| compound | space group | functional | result |
|---|---|---|---|
| CrB-type YSi | - | SevenNet-0 (machine-learned potential) | isotropic shear modulus μ (Hill approximation) 36.84 GPa; aggregate Young's modulus Y (VRH) 97.10 GPa; Voigt-Reuss-Hill Poisson ratio ν_VRH 0.318; polycrystalline P-wave velocity 5.561 km/s; S-wave velocity of the polycrystalline material 2.874 km/s; ΘD (elastic) 343.0 K |
| Ag2CuSn | P4/mmm | OFR2 | volume per atom 16.9 A^3/atom |